crystal & symmetry & case & theory & result \\
\hline
Sc6CuP2 & P-62m & - & HSE06 hybrid DFT & polycrystalline shear wave velocity 3.781 km s⁻¹; elastic Debye temperature θ$_D$ 465.7 K \\
AlZnSbTe & R3m, no. 160 & +2% [1$\bar{1}$00] uniaxial strain & LAK & calculated min. direct gap 1.723 eV \\